[SevenNet-0 (machine-learned potential)] BeZn4Se2Te3 (R3m): energy of formation = -0.54 eV per atom
[AM05] Na2BaPb2Te4 (C2/m) (remark: doubtful: it includes the strain energy of another functional's geometry): energy of formation = -0.79 eV per atom